Within RPBE//rev-vdW-DF2, MoCl$_4$ adsorbed on the Si-terminated Mo$_3$Si(110) surface pre-covered by 5.9 I nm⁻² (supercell area of 1.35 nm²) (remark: the same calculation in rev-vdW-DF2 missed its lab check on clean surfaces) is found to have a surface binding energy of the adsorbate, E$_b$ (negative if bound) of 0.41 eV.

gaseous SeMe(tBu) (name: (tert-butyl)(methyl)selenium) was studied in ωB97M-V without VV10//ωB97X-D3(BJ), where its permanent electric dipole moment equals 1.46 D.

Within B2GP-PLYP-D3(BJ)//ωB97X-D3(BJ), the gas-phase dissociation Ti(MeCp)H3 → Ti(MeCp)H2 + H (remark: not checked against measurements) is found to have a bond strength (BDE, 0 K) of 2.44 eV.

Within DFT (r2SCAN), a lattice O atom given an initial recoil energy in InGaZnO$_4$ (layered, Ga/Zn-ordered structure, axes b < a < c, bonded to 2 Ga and 2 Zn, 182-atom cell at 0 K, kicked about 3° off the line of one of its bonds, towards that neighbour, 3° from pointing at a bonded neighbour, 82° from the c axis, on a line that passes 0.1 Å from the Ga atom 1.9 Å ahead, one trajectory after a recoil of 35.7 eV) (remark: not checked against measurements; may be off, as a trajectory didn't conserve energy well) is found to have a trajectory's peak potential energy above that of the defect-free crystal of 29.51 eV.

an adatom of Ge on free-standing monolayer 2H-MoTe2 was studied in r2SCAN+rVV10 + SOC (remark: such values missed their lab check), where its acceptor ionization energy (0/-) equals 1.29 eV, its (0/-) thermodynamic transition level below the conduction band edge equals -0.26 eV and its absolute (0/-1) transition level (vacuum level = 0) equals -3.65 eV.

Within r2SCAN on HSE06 geometries, Ca incorporated on the Hf sublattice paired with Ta incorporated on the Hf sublattice in monoclinic HfO$_2$ (P2$_1$/c, No. 14) (charge 0, spin 1/2, about C1 symmetry, nucleus: Ca with 7 O at 2.25 to 2.37 Å, part of the defect, 2.35 Å from the atom with the most spin) (remark: this charge is never the stable one; the isotropic part lacks core polarization) is found to have an isotropic hyperfine coupling constant a$_{iso}$ of ⁴³Ca of -9.36 MHz and an anisotropic ⁴³Ca hyperfine constant b (A∥ = a + 2b) of -2.58 MHz.

Within r2SCAN ΔSCF on r2SCAN+rVV10 geometries, a surface Ti atom (bonded to 5 O, and to N of the adsorbate; 0.8 Å below the adsorbate-free surface's top heavy atom) beside intact adsorbed aniline on bare anatase-phase TiO$_2$ (101) substrate (coverage 0.86 × 10¹⁴ cm⁻²) (remark: its calibration, in a metal, may not carry over; less sure, as electrons probably drifted into a level that the hole pulls down; less sure for a transition metal in a compound) is found to have a Ti 2p3/2 core ionization energy (relative to the vacuum level of the surface with no adsorbate, calibrated using one experimental peak) of 463.23 eV.

The band of the C-H stretch of CH bonded to two C and Ru (8 modes per cell) at the reacting site after the step RuCp2 → C10H9Ru* + H* (RuCp2 dissociates at a C-H bond of a ring) on Ru(0001) + 1/4 ML O (hcp hollows, 2×2) (1.0 nm² surface cell) was studied in r2SCAN+rVV10 (remark: not checked against measurements; the product may have lower forms), where its out-of-plane IR intensity per cell equals 5.5 km/mol.

Within ωB97M-V//ωB97X-D3(BJ), the gas-phase oxidative addition NbCp(CO)3 + CH4 → NbH(CH3)Cp(CO)3 (remark: this method missed its lab check on transition metals' reaction enthalpies) is found to have a ΔH$_r$(T = 298 K) of -9.2 kJ mol⁻¹, a ΔG$_{rxn}$ (100 °C, 1 bar) of 43.7 kJ mol⁻¹, a ΔG$_{rxn}$ (200 °C, 1 bar) of 57.7 kJ mol⁻¹, a ΔG$_{rxn}$ (300 °C, 1 bar) of 71.4 kJ mol⁻¹ and a ΔG$_{rxn}$ (400 °C, 1 bar) of 84.8 kJ mol⁻¹.

Within dielectric-dependent r2SCAN hybrid on r2SCAN geometries, interstitial Mg at the perfect screw dislocation in Si (Fd$\bar{3}$m, No. 227) (Burgers vector 1/2⟨110⟩, line along ⟨110⟩, core structure: glide set, reconstructed with a double period, one defect per 15.4 Å of line) (remark: the same calculation in r2SCAN missed its lab check; the clean core has a lower form, which was corrected for; an electronic state is unsure) is found to have an E$_b$ to the dislocation (E$_b$ > 0 attractive), E$_F$ at midgap, q$_{core}$ = +1, q$_{bulk}$ = +2 of 1.18 eV.

Within hybrid DFT (HSE06), Hf on Y's site next to a vacancy of O in cubic Y2O3 (Ia-3) (charge 0, spin 1/2, on the Y site with 6 O at a mean 2.28 Å, about C1 symmetry, nucleus: O with 4 Y at 2.23 to 2.26 Å, 2.24 Å from the atom with the most spin) is found to have a ¹⁷O principal hyperfine coupling constant (smallest in magnitude) of -4.65 MHz, a ¹⁷O HFC principal value A$_{ii}$ (second largest in magnitude) of -5.14 MHz, a ¹⁷O HFC principal value A$_{ii}$ (greatest in magnitude) of -11.3 MHz and a core correction A$_{1c}$ to the ¹⁷O Fermi-contact hyperfine coupling of 1.48 MHz.

Within r2SCAN + T-matrix and Boltzmann transport, Al incorporated on the Zn sublattice in zincblende ZnTe (q = +1, without phonon-carrier scattering) (remark: this method missed its lab check on dopants that give free carriers; the defect's scattering is probably a little low) is found to have a 300 K lattice thermal conductivity at a defect density of 1E17 cm-3 of 18.1 W/(m K), a k$_L$ (300 K, defect conc. 1e18 cm⁻³) of 18.1 W/(m K), a κ$_L$ at 300 K with 1 × 10¹⁹ defects/cm³ of 17.9 W/(m K), a lattice thermal conductivity at 300 K for a defect concentration of 1 × 10²⁰ cm⁻³ of 16.3 W/(m K) and a phonon thermal conductivity at 300 K and a defect density of 1 × 10²¹ cm⁻³ of 10.6 W/(m K).

Within HSE06-D3(BJ)//r2SCAN+rVV10 with a CCSD(T) cluster correction, the etch step (*O)2Si(CH3)2 + HF(g) + H2O(g) → (*O)2SiF(CH3) + CH4(g) + H2O(g) (HF replacing CH3, with H2O as the proton's relay) on amorphous SiO$_2$ with a surface Si-CH$_3$ density of 4.1 nm⁻² (site: Si, initial bonds: O 1.64 Å, O 1.65 Å, C 1.84 Å, C 1.85 Å, bond broken: 1.85 Å, cell area: 1.45 nm²) (remark: r2SCAN+rVV10 missed its lab check on barriers; may include the release of crowding strain; one patch of a glass that a learned potential made; one site of one small amorphous model) is found to have a reaction barrier measured from the adsorbed initial state of 2.48 eV.

In the lab, SiC (3C, F-43m) shows a defect level above the valence band of 350 meV (for B, shallow acceptor) and a defect level above the valence band of 0.7 eV (for B, acceptor). Within DFT (r2SCAN), B on C's site in 3C-SiC (F-43m) (net spin 1 μB at charge 0 and 0 μB at charge -1) (remark: this method missed its lab check) is found to have an acceptor ionization energy (0/-) of 0.41 eV and a (0/-) thermodynamic transition level below the conduction band edge of 1.31 eV.

Within rev-vdW-DF2, an ordered monolayer of the amine C8H19N (R-NH2 → RNH2*, R = octyl) on bare (111)-oriented iridium surface (remark: not checked against measurements; a thicker slab probably binds a little more strongly; a small difference, which magnifies errors) is found to have an energy change per molecule added on taking the packing density from 3.93 to 4.49 per nm² (negative if energy is released) of -0.5 eV and an energy change per molecule added on taking the packing density from 4.49 to 5.24 per nm² (negative if energy is released) of -1.2 eV.

An O atom (bonded to 1 In and 4 Zn at 2.01 to 2.29 Å) in amorphous ternary oxide containing indium and zinc in a mole ratio of 1 to 2 (no defects, quench #6) was studied in HSE06 on r2SCAN geometries (remark: such values missed their lab check; a learned potential made the glass), where its ¹⁷O quadrupole coupling C_Q (eQV_zz/h) equals 1.47 MHz.

Within r2SCAN molecular dynamics, the recoil ejection of GeF from the surface of fluorinated rutile GeO2(110), with 5.6 terminal F and 5.6 bridging F per nm² (outward-normal kick to the whole GeF group incl. shared ligands, 4 Ge-O, 1 Ge-F and 1 F-Ge bonds to the surface, Ge 1.96 Å below the highest atom, 1.07 nm² cell, 0 K, one trajectory, 18.0 eV recoil, departing fragment = kicked atoms plus ligands that stayed on them, minus any that broke away) is found to have a sum of the atomic-sphere magnetic moments of the departing fragment at 8.77 fs of 0.00 μB, a sum of the atomic-sphere magnetic moments of the departing fragment at 18.69 fs of 0.00 μB, a sum of the atomic-sphere magnetic moments of the departing fragment at 30.06 fs of 0.00 μB, a sum of the atomic-sphere magnetic moments of the departing fragment at 42.26 fs of 0.00 μB, a sum of the atomic-sphere magnetic moments of the departing fragment at 57.77 fs of 0.02 μB and a sum of the atomic-sphere magnetic moments of the departing fragment at 79.45 fs of 0.02 μB.

Within r2SCAN on HSE06 geometries, Ge incorporated on the Al sublattice paired with S incorporated on the N sublattice in wurtzite AlN (P6$_3$mc, No. 186) (charge -1, spin 1/2, about Cs symmetry, nucleus: S with 3 Al at 2.18 to 2.20 Å and 1 Ge at 2.52 Å, part of the defect, 2.52 Å from the atom with the most spin) (remark: the isotropic part lacks core polarization) is found to have an A$_{iso}$(³³S) of 89.2 MHz and a dipolar part T of the ³³S hyperfine tensor (A∥ = A$_{iso}$ + 2T) of 5.85 MHz.

An As antisite on the Ga site paired with a Ga antisite on the As site in zincblende GaAs (F$\bar{4}$3m, No. 216) (charge +1, spin 1/2, about Cs symmetry, nucleus: Ga with 3 Ga at 2.39 to 2.49 Å and 1 As at 2.52 Å, part of the defect and with the most spin) was studied in PBEsol on HSE06 geometries (remark: probably depends on the cell's size; sensitive to the k-mesh; the isotropic part lacks core polarization), where its gallium-69 contact hyperfine constant equals -15.9 MHz and its anisotropic part (A∥ − a$_{iso}$)/2 of the ⁶⁹Ga hyperfine interaction equals 55.4 MHz.

gaseous Rh(OH)3F3 was studied in ωB97X-D3(BJ), where its magnitude of the dipole moment equals 2.60 D.

Within hybrid DFT (HSE06), C incorporated on the O sublattice paired with F incorporated on the O sublattice in HfZrO$_4$ (Pc, No. 7) (polar orthorhombic phase, Hf and Zr in alternate (001) planes, charge 0, spin 1/2, on the O site with 1 Hf and 2 Zr at a mean 2.11 Å and the O site with 2 Hf and 2 Zr at a mean 2.19 Å, about C1 symmetry, nucleus: O with 2 Zr at 2.13 to 2.25 Å and 2 Hf at 2.15 to 2.25 Å, 2.55 Å from the atom with the most spin) (remark: this charge is never the stable one) is found to have a p contribution to the site's PAW-sphere spin magnetisation of 0.044 electrons.

C on B's site next to C on N's site in BN (F-43m) (charge +1, spin 1/2, about Cs symmetry, nucleus: C with 1 C at 1.50 Å and 3 B at 1.59 to 1.72 Å, part of the defect and with the most spin) was studied in r2SCAN on HSE06 geometries, where its integrated spin magnetization in the atom's Voronoi volume equals 0.241 electrons.

Zr incorporated on the Ti sublattice in Ti$_3$SiC$_2$ (P6$_3$/mmc, No. 194) (energetically preferred site among the inequivalent ones) was studied in DFT (r2SCAN), where its q$_{Bader}$(Zr) equals 1.71 e, its Zr magnetic moment equals 0 μB, its Ω$_{rel}$ equals 6.6 Å³, its shortest zirconium-carbon distance equals 2.22 Å and its shortest zirconium-silicon distance equals 2.76 Å.

Within DFT (LDA), anatase TiO2 with 2 Ga for Ti and 1 W for Ti in 16 formula units (lowest arrangement found, stress-free) (remark: the same calculation in r2SCAN+rVV10 missed its lab check; these methods wrongly put other TiO2 phases below rutile) is found to have an energy relative to rutile of 9.9 meV per formula unit.